Computed values

1. HfZrS4 in C2/m, no. 12, 2D form, 2 layers: optB88-vdW electron affinity (EA) 5.66 eV
2. Mg3SSe2 in P3m1, (11-20) surface, 4.1 Å film: r²SCAN electron affinity (EA) 2.97 eV
3. SnSi5 in Imm2, (010) surface, 17.8 Å film, hydrogen-capped: PBE electron affinity (EA) 3.78 eV
4. CdZn2S2Se in P3m1, (11-20) surface, 7.9 Å film: HSE06@PBE electron affinity (EA) 3.70 eV